Task: estimate the BEEF-vdW on rescaled rev-vdW-DF2 geometries result for the NiSi(111) slab with one Nb atom substituted at the Ni site 4.0 Å below its Ni/Si-terminated surface (unit cell with b < a < c) (remark: the same calculation in rev-vdW-DF2 missed its lab check on pure metals).
Answer: substitution energy (Nb taken from solid Nb, Ni returned to ferromagnetic solid Ni) 1.53 eV

Task: estimate the r2SCAN+rVV10 on rescaled rev-vdW-DF2 geometries result for W in place of one Si atom in the top plane of the Co/Si-terminated CoSi2(110) surface (W relaxes off the site) (remark: the same calculation in rev-vdW-DF2 missed its lab check on pure metals).
Answer: substitution energy (W taken from solid W, Si returned to solid Si) 1.96 eV and segregation energy (from the like site 3.8 Å deep, negative if this site is favored) 0.80 eV

Task: estimate the BEEF-vdW on rescaled rev-vdW-DF2 geometries result for B substituting for one Mo atom at a depth of 2.4 Å in Si-terminated hexagonal MoSi2(10-11) (off-site relaxation of B) (remark: the same calculation in rev-vdW-DF2 missed its lab check on pure metals; metastable, as the impurity lies lower away from the site).
Answer: substitution energy (B taken from gaseous BH3 minus 3/2 H2, Mo returned to solid Mo) 2.99 eV

Task: estimate the rev-vdW-DF2 result for Rh(211) (stepped surface) with Ta on one top-plane Rh site (remark: this method missed its lab check on pure metals).
Answer: substitution energy (Ta taken from solid Ta, Rh returned to solid Rh) -1.40 eV and segregation energy (from the like site 4.5 Å deep, negative if this site is favored) 0.47 eV

Q: What does rev-vdW-DF2 give for substitutional Hf on one Si site 4.4 Å below the Si-terminated C54-TiSi2(111) surface (indices refer to a cell with a < b < c) (remark: this method missed its lab check on pure metals; the clean surface is partly reconstructed)?
A: The substitution energy (Hf taken from solid Hf, Si returned to solid Si) is 1.20 eV.

Task: estimate the RPBE on rescaled rev-vdW-DF2 geometries result for the Al3Ti(110) slab with one Mo atom substituted at the Ti site 1.3 Å below its Al-terminated surface (remark: the same calculation in rev-vdW-DF2 missed its lab check on pure metals).
Answer: substitution energy (Mo taken from solid Mo, Ti returned to solid Ti) 0.07 eV and segregation energy (from the like site 4.0 Å deep, negative if this site is favored) -0.06 eV

Q: What does RPBE on rescaled rev-vdW-DF2 geometries give for tin incorporated at one Al lattice site 2.8 Å beneath the RuAl(100) surface (Al-terminated) (remark: the same calculation in rev-vdW-DF2 missed its lab check on pure metals)?
A: The substitution energy (Sn taken from solid α-Sn, Al returned to solid Al) is 1.49 eV and the segregation energy (from the like site 5.8 Å deep, negative if this site is favored) is 0.06 eV.

Q: What does rev-vdW-DF2 give for the In_Sc defect 0.2 Å beneath the Al/Sc-terminated (111) surface of Al3Sc (off-site relaxation of In) (remark: this method missed its lab check on pure metals)?
A: The substitution energy (In taken from gaseous InH3 minus 3/2 H2, Sc returned to solid Sc) is -0.66 eV and the segregation energy (from the like site 4.9 Å deep, negative if this site is favored) is -2.00 eV.

Task: estimate the BEEF-vdW on rescaled rev-vdW-DF2 geometries result for Sn substituting for one Ru atom 3.9 Å beneath the stepped Ru(10-15) surface (remark: the same calculation in rev-vdW-DF2 missed its lab check on pure metals).
Answer: substitution energy (Sn taken from solid α-Sn, Ru returned to solid Ru) 0.59 eV

Task: estimate the r2SCAN+rVV10 on rescaled rev-vdW-DF2 geometries result for Al replacing one Si atom at a depth of 0.6 Å in Ni-terminated δ-Ni2Si(100) (unit cell with b < a < c) (remark: the same calculation in rev-vdW-DF2 missed its lab check on pure metals; the clean slab may be magnetic).
Answer: substitution energy (Al taken from solid Al, Si returned to solid Si) 0.48 eV

Task: estimate the rev-vdW-DF2 result for the Ni_Rh defect 4.3 Å beneath the Al/Rh-terminated (110) surface of RhAl (remark: this method missed its lab check on pure metals).
Answer: substitution energy (Ni taken from ferromagnetic solid Ni, Rh returned to solid Rh) 1.08 eV

Task: estimate the r2SCAN+rVV10 on rescaled rev-vdW-DF2 geometries result for the (111) face of copper with one boron atom incorporated substitutionally in its first atomic layer (remark: the same calculation in rev-vdW-DF2 missed its lab check on pure metals).
Answer: substitution energy (B taken from gaseous BH3 minus 3/2 H2, Cu returned to solid Cu) 0.42 eV and segregation energy (from the like site 4.1 Å deep, negative if this site is favored) -0.34 eV

Q: What does BEEF-vdW on rescaled rev-vdW-DF2 geometries give for Mg in place of one Ir atom 2.2 Å below the stepped Ir(211) surface (remark: the same calculation in rev-vdW-DF2 missed its lab check on pure metals)?
A: The substitution energy (Mg taken from solid Mg, Ir returned to solid Ir) is -1.07 eV and the segregation energy (from the like site 4.6 Å deep, negative if this site is favored) is -0.57 eV.

Task: estimate the rev-vdW-DF2 result for P in place of one Nb atom 3.3 Å below the Si-terminated NbSi2(10-12) surface (P relaxes off the site) (remark: this method missed its lab check on pure metals; metastable, as a structure with a displaced host atom lies lower).
Answer: substitution energy (P taken from gaseous PH3 minus 3/2 H2, Nb returned to solid Nb) 2.99 eV

Q: What does rev-vdW-DF2 give for substitutional W on one Si site 4.4 Å below the Si-terminated (112) surface of tetragonal WSi2 (remark: this method missed its lab check on pure metals)?
A: The substitution energy (W taken from solid W, Si returned to solid Si) is 2.30 eV.

Task: estimate the BEEF-vdW on rescaled rev-vdW-DF2 geometries result for substitutional Ge at the Al site 5.5 Å below the Al-terminated γ-TiAl(110) surface (indexed on the four-atom unit cell) (remark: the same calculation in rev-vdW-DF2 missed its lab check on pure metals).
Answer: substitution energy (Ge taken from solid Ge, Al returned to solid Al) -0.14 eV